Calculated properties

| crystal | case | method | remark | Rh 3d5/2 XPS peak position on a Fermi-referenced binding-energy scale calibrated with one measured line [eV] | Rh 3d5/2 CLS relative to the substrate component [eV] |
|---|---|---|---|---|---|
| uncovered (111) face of rhodium | surface Rh atom (bonded to 9 Rh, and to Cl of the adsorbate; level with the adsorbate-free surface's top heavy atom; one of 6 alike) beside reacted WCl6 (split into Cl5W (on Rh) and Cl (on Rh)), θ = 1.01 nm⁻² | RPBE ΔSCF on r2SCAN+rVV10 geometries | its lab check passed, but had no case like this; other products may be lower | 306.88 | -0.34 |